{"compound": "bare rutile TiO₂(110)", "system": "ordered monolayer of the phosphonic acid C11H23O3P (R-PO(OH)2 → RPO3H* + H*, R = undec-10-enyl, H* on a surface anion)", "method": "optB88-vdW on rev-vdW-DF2 geometries", "remark": "not checked against measurements; sensitive to the slab's thickness; a small difference, which magnifies errors; at one density or more, not every molecule is bonded to the surface; at one density or more, protons moved, so the layer isn't quite the equation's product", "reaction energy per added molecule (on going from 3.49 to 5.23 per nm², negative if favourable) [eV]": -2.2}
{"compound": "monoclinic ZrO2", "space_group": "P21/c", "system": "Ru on Zr's site, charge 0, spin 1, about C1 symmetry, nucleus: O with 1 Ru at 2.06 Å and 3 Zr at 2.18 to 2.31 Å, 2.06 Å from the atom with the most spin", "method": "DD-PBE0 on HSE06 geometries", "isotropic ¹⁷O hyperfine coupling a [MHz]": -5.44, "axial ¹⁷O hyperfine coupling b (A∥ = a + 2b) [MHz]": 3.53, "quadrupole coupling eQVzz/h of ¹⁷O [MHz]": -2.71, "net spin on the atom (in its Voronoi cell) [electrons]": 0.076}